According to HSE06, LiHfCoGe in F-43m has a computed VBM–CBM gap of 1.82 eV.
According to MACE-MPA-0 (machine-learned potential), Sb2RuTiO6 in #12 (remark: without LO-TO splitting) has a top zone-centre optical mode of 606 cm^-1.
At the PBEsol level, Ni4Zr2HfGe4 in #71 (uniaxial [100] strain of -1%) shows a density of states within about 0.4 eV of the Fermi energy of 0.437 states/eV per atom, an elastic strain energy of 1.035 meV/atom and a uniaxial tensile stress (negative in compression) of -2.285 GPa.
At the HSE06 level, BaSnScNbO6 in R3m shows a computed VBM–CBM gap of 3.06 eV.